DFT results

## orthorhombic Si2N2O (space group Cmc21), pair made of B replacing Si and Al replacing Si, charge 0, spin 1, about C1 symmetry, nucleus: Si with 1 O at 1.60 Å and 3 N at 1.70 to 1.81 Å, 4.29 Å from the atom with the most spin
DFT-HSE06 results
spin density integrated over the atom's Voronoi cell: -0.002 electrons
s contribution to the site's PAW-sphere spin magnetisation: -0.003 electrons
spin-up minus spin-down p occupation in the atom's PAW sphere: -0.008 electrons
atomic d spin population ρd (PAW sphere): 0.003 electrons

## monoclinic HfO2, pair made of La replacing Hf and F replacing O, global-minimum configuration found for each charge state
DD-r²SCAN results
remark: not checked against measurements
ΔV_rel (q = +1, EF = EV): 12.6 Å³
relaxation volume in charge state +1 with the Fermi level at the conduction band minimum: 13.8 Å³

## regular Si-Si bond with added NH near the interface of Si4O5N2 on Si(001), 0.1 Å deep in a-Si4O5N2, measured from interface 2
DFT-HSE06 results
remark: one site in one model
spin-only total magnetic moment of the supercell, charge state +2: 0.00 μ_B

## AlSb:S (F-43m, N_S = 2.7×10²⁰ cm⁻³, 1.56% of Sb sites), periodic dopants (q = 0), undoped r2SCAN+rVV10 cell
DFT-r2SCAN results
remark: not checked against measurements
mean lattice strain Δa/a on cell relaxation: -0.152 %
Δa/a per unit doping concentration: -5.66 Å³
calculated bandgap variation arising from impurity-induced lattice strain alone: -0.006 eV